Computed values

Ti2MoSb [P4/mmm] was studied in DFT-PBEsol, where its energy of formation equals -0.37 eV/atom. A neutral antimony vacancy (VSb) (site 1 of 3) in B₆P₂AsSb₃ [P3m1] (relative to the pure elements, supercell of 48 atoms) was studied in DFT-r2SCAN, where its defect formation energy equals 4.53 eV. Nickel-site platinum (PtNi) in NiPdF₆ [R3̄] (1 out of 4) was studied in r2SCAN+rVV10, where its net spin moment of the cell equals 4 μB and its largest spin moment on one atom equals 1.772 μB. Within r2SCAN+rVV10, ordered ZrI₂.₅Cl₀.₅ [Amm2] is found to have an energy of formation of -1.53 eV/atom. Within HISS, a (010) slab of ZnBeTe₂ [Cm] (d_slab = 10.3 Å) (remark: doubtful: it includes the strain energy of another functional's geometry) is found to have a surface energy of 0.36 J/m2. Within DFT-r2SCAN, Re substituting for Cu in LaCuO3 [R-3c] (1 in 8) is found to have a lattice constant a of 5.601 Å, a lattice constant c of 13.28 Å, a mean distance from the doped site to its 6 nearest neighbours of 1.864 Å and a change in volume per atom of 5.047 %. Within r2SCAN+D4, the (100) surface of InAlTe3 [P21/c] (12.4 Å film) is found to have a surface energy of 0.22 J/m2. FeCo4Pt [P6/mmm] was studied in DFT-HSE06, where its density of states within about 0.2 eV of the Fermi level equals 0.383 states/eV per atom, its spin polarisation near the Fermi level equals -44.43 % and its largest spin moment on one atom equals 3.301 μB. Within DFT-PBEsol, CoPdAu2Ni3 [Imm2] is found to have a density of states within about 0.4 eV of the Fermi level of 1.292 states/eV per atom, a spin polarisation near the Fermi level of -58.96 %, a largest spin moment on one atom of 1.847 μB and an energy of mixing from CoPd3Ni3 and CoAu3Ni3 in the Imm2 structure of 0.778 meV/atom. Vanadium-site hafnium (Hf_V) in AlV₂C MAX phase (1 out of 16) was studied in mBEEF (remark: doubtful: it includes the strain energy of another functional's geometry), where its substitution energy equals 0.28 eV. Sc2BiSbS4 [C2] was studied in vdW-DF-C09, where its density of states within about 0.4 eV of the Fermi level equals 0.154 states/eV per atom. A neutral titanium-on-palladium antisite (TiPd) in PdIr₂Ti₃ [P4/mmm] (24-site supercell) was studied in DFT-r2SCAN, where its mean outward shift of the defect site's first shell of neighbours equals 0.012 Å and its largest shift of a host atom equals 0.137 Å. Y2BiO2 [I4/mmm] was studied in DFT-r2SCAN, where its density of states within about 0.4 eV of the Fermi level equals 0.119 states/eV per atom. Within DFT-PBEsol, a (112̄0) slab of AlNb₄C₂P [P6̄m2] (d_slab = 6.4 Å) is found to have a surface energy of 2.78 J/m2. A neutral native arsenic interstitial (Asᵢ) in ordered GaP₀.₁₂₅As₀.₅Sb₀.₃₇₅ [R3m] (relative to the pure elements, supercell of 48 atoms) was studied in DFT-PBEsol, where its defect formation energy equals 2.53 eV. Cu₄NiPtCo₂ [P3m1] was studied in MACE-MPA-0 (machine-learned potential), where its energy of formation equals 0.09 eV/atom. Ir₂Nb₂Ca [I4/mmm] was studied in vdW-DF-cx, where its density of states within about 0.4 eV of the Fermi level equals 0.534 states/eV per atom. Within MS1, corundum-type V₂O₃ [R3̄c] is found to have a density of states within about 0.4 eV of the Fermi level of 0.233 states/eV per atom, a spin polarisation near the Fermi level of 99.35 % and a largest spin moment on one atom of 1.898 μB. When V2O3 (R-3c) is measured, the ordered moment is 1.2 μB (for V). Within DFT-r2SCAN, a neutral native titanium interstitial (Tiᵢ) in SnTiBa₂O₆ [Fm3̄m] (40-site supercell) (remark: doubtful) is found to have a largest spin moment on one atom of 0.776 μB. Within DFT-HSE06, Al₉Ga₁₃In₂N₁₅P₉ [P31m] (far configuration) (remark: doubtful: it includes the strain energy of another functional's geometry) is found to have an interaction energy of the pair (negative for attraction) of -1.154 eV. A neutral scandium-on-zirconium antisite (ScZr) (next to 12 Zn and 4 Zr) in Zn₈Zr₃Sc [P3m1] (relative to the pure elements, supercell of 36 atoms) was studied in DFT-HSE06 (remark: doubtful: it includes the strain energy of another functional's geometry), where its defect formation energy equals -0.06 eV. Within PBE0+SOC, Te substituting for Se (site 3 of 5) in Cd3Hg2Se5 [Cm] (1 in 15) is found to have a calculated widest gap near the Fermi level of 1.204 eV and a calculated gap between filled and empty levels of 1.204 eV. A neutral phosphorus-on-antimony antisite (PSb) in ordered In₀.₂₅Ga₀.₇₅P₀.₅Sb₀.₅ [P4̄m2] (32-site supercell) was studied in N12-SX, where its calculated widest gap near the Fermi level equals 0.851 eV and its calculated gap between filled and empty levels equals 0.851 eV. A (010) slab of Mo₅Ti₃ [C2/m] (d_slab = 9.0 Å) was studied in SevenNet-l3i5 (machine-learned potential), where its surface energy equals 2.19 J/m2.